{"formula": "Li₂TeS₃(100) slab", "sg": "#14", "xc": "r2SCAN+rVV10", "surface energy [J/m²]": 0.28}